{"compound": "PdSiTe₃", "space_group": "C2/m, #12", "method": "DFT-HSE06", "calculated band gap [eV]": 1.25}
{"compound": "La2Cu3Sn", "space_group": "Fmmm", "method": "DFT-r2SCAN", "calculated band gap [eV]": 0.00}
{"compound": "HgNpGeI₆", "space_group": "P312, #149", "method": "DFT-HSE06", "calculated band gap [eV]": 0.70}
{"compound": "BaPt₂Si₂", "space_group": "Fddd, #70", "method": "DFT-r2SCAN", "calculated band gap [eV]": 0.00}